Simulation summary

Within DFT (PBE), Ag (space group Fm-3m) is found to have a mean density of states in a window of roughly ±0.2 eV centred on EF of 0.262 states/eV per atom and an average Fermi velocity of 14.24 10⁵ m/s.
Within DFT (PBE), the (10-10) surface of HfNbAlC (space group P-3m1) (t_film = 5.5 Å) is found to have a mean density of states in a window of roughly ±0.2 eV centred on EF of 0.717 states/eV per atom.
Within DFT-LDA, a freestanding sheet of NiSBr (space group Pmmn) (1-layer-thick film) is found to have a mean density of states in a window of roughly ±0.2 eV centred on EF of 0.640 states/eV per atom.
Within DFT (PBEsol), the (010) surface of In2SbBi (space group P2_1/m) (t_film = 9.7 Å) (remark: doubtful) is found to have a mean density of states in a window of roughly ±0.2 eV centred on EF of 0.358 states/eV per atom.
Within DFT (PBEsol), the (10-10) surface of TaMoN2 (space group P-3m1) (7.5 Å film) is found to have a mean density of states in a window of roughly ±0.2 eV centred on EF of 0.419 states/eV per atom.
The (110) surface of WGeSi (space group I4mm) (t_film = 11.5 Å) was studied in optB86b-vdW, where its mean density of states in a window of roughly ±0.2 eV centred on EF equals 0.620 states/eV per atom.
The (111) surface of Mg3Sc (space group Pm-3m) (5.2 Å film) was studied in DFT (PBEsol), where its mean density of states in a window of roughly ±0.2 eV centred on EF equals 1.329 states/eV per atom.
Within PBE+rVV10L, a freestanding sheet of B2CTe (space group P3m1) (5-layer) (remark: doubtful: differences from other cells or methods may come from unequal k-meshes, smearings or other settings) is found to have a mean density of states in a window of roughly ±0.2 eV centred on EF of 0.262 states/eV per atom.
A (110) thin film of ScNbGa2 (about 8 Å thick, with tantalum in place of the outermost niobium) was studied in optB88-vdW, where its mean density of states in a window of roughly ±0.2 eV centred on EF equals 0.756 states/eV per atom.
The (010) surface of HfZrTiN3 (space group Imm2) (t_film = 8.9 Å) was studied in DFT (PBE), where its mean density of states in a window of roughly ±0.2 eV centred on EF equals 0.451 states/eV per atom.
The (100) surface of HfCoNiSi2 (space group I-4m2) (t_film = 7.5 Å) was studied in DFT (PBE), where its mean density of states in a window of roughly ±0.2 eV centred on EF equals 0.775 states/eV per atom.
Within PBE+D4, the (100) surface of AgCuAl2 (space group Imm2) (8.7 Å film) is found to have a mean density of states in a window of roughly ±0.2 eV centred on EF of 0.402 states/eV per atom.
Within DFT (PBEsol), MnP-type PdGe (space group Pnma) is found to have a mean density of states in a window of roughly ±0.2 eV centred on EF of 0.238 states/eV per atom.
A (001) thin film of TiSi2 (thickness ≈ 9 Å) was studied in SCAN, where its mean density of states in a window of roughly ±0.2 eV centred on EF equals 0.717 states/eV per atom.
Within r2SCAN meta-GGA, HfZrNbN3 (space group P3m1) is found to have a mean density of states in a window of roughly ±0.2 eV centred on EF of 0.353 states/eV per atom.
Within DFT (PBEsol), the (100) surface of ZrNiSi2 (space group Pmn2_1) (t_film = 9.7 Å) is found to have a mean density of states in a window of roughly ±0.2 eV centred on EF of 0.428 states/eV per atom.
Within DFT-LDA, the (001) surface of CrSi (space group P2_13) (t_film = 11.4 Å) (remark: doubtful) is found to have a mean density of states in a window of roughly ±0.2 eV centred on EF of 1.028 states/eV per atom.
A sheet of ZnSiCS (space group R3m) (2 layers) was studied in DFT-LDA, where its mean density of states in a window of roughly ±0.2 eV centred on EF equals 0.234 states/eV per atom.
A (110) film of NiW (about 9 Å thick) was studied in r2SCAN meta-GGA, where its mean density of states in a window of roughly ±0.2 eV centred on EF equals 0.814 states/eV per atom.
The (110) surface of B2 CoFe (space group Pm-3m) (9.9 Å film) was studied in DFT (PBEsol), where its mean density of states in a window of roughly ±0.2 eV centred on EF equals 0.660 states/eV per atom, its spin polarisation in the vicinity of the Fermi level equals -51.22 % and its highest spin moment of any atom equals 2.843 μB.
Within DFT (PBEsol), the (001) surface of Ni3Al4 (space group C2/m) (t_film = 13.7 Å) is found to have a mean density of states in a window of roughly ±0.2 eV centred on EF of 0.544 states/eV per atom.
HfZrN2 (space group P-6m2) was studied in DFT (PBEsol), where its mean density of states in a window of roughly ±0.2 eV centred on EF equals 0.264 states/eV per atom.
The (110) surface of CoNiSnSi (space group P4mm) (t_film = 9.1 Å) was studied in DFT (PBEsol), where its mean density of states in a window of roughly ±0.2 eV centred on EF equals 0.693 states/eV per atom.
The (100) surface of BaNi2PAs (space group I4mm) (t_film = 7.9 Å) was studied in DFT (PBEsol), where its mean density of states in a window of roughly ±0.2 eV centred on EF equals 0.836 states/eV per atom.
Within r2SCAN+D3(BJ)-ATM, TiGePTe2 (space group R3m) is found to have a mean density of states in a window of roughly ±0.2 eV centred on EF of 0.382 states/eV per atom.
The (101) surface of RbAu4In2 (space group I4/mcm) (9.1 Å film) was studied in r2SCAN+SOC, where its mean density of states in a window of roughly ±0.2 eV centred on EF equals 0.356 states/eV per atom.
Within WC, a (010) thin film of NiCu2 (about 11 Å thick, with aluminum in place of the outermost copper) is found to have a mean density of states in a window of roughly ±0.2 eV centred on EF of 0.550 states/eV per atom.
Within DFT (PBE), the (10-10) surface of RuCu2Al6 (space group P-3m1) (t_film = 10.6 Å) is found to have a mean density of states in a window of roughly ±0.2 eV centred on EF of 0.480 states/eV per atom.
The (100) surface of LaPd2Sb2 (space group P4/nmm) (t_film = 9.3 Å) was studied in DFT (PBEsol) (remark: doubtful), where its mean density of states in a window of roughly ±0.2 eV centred on EF equals 0.494 states/eV per atom.
The (100) surface of CaFeCoAs2 (space group I-4m2) (t_film = 3.9 Å) was studied in DFT (PBE) (remark: doubtful), where its mean density of states in a window of roughly ±0.2 eV centred on EF equals 1.208 states/eV per atom.
Within DFT (PBE), the (100) surface of InTaO2S2 (space group Cmmm) (t_film = 10.1 Å) (remark: doubtful) is found to have a mean density of states in a window of roughly ±0.2 eV centred on EF of 0.243 states/eV per atom.
A (110) film of AuCu (about 10 Å thick, with Ir for the outermost Au) was studied in DFT (PBEsol) (remark: doubtful), where its mean density of states in a window of roughly ±0.2 eV centred on EF equals 0.861 states/eV per atom.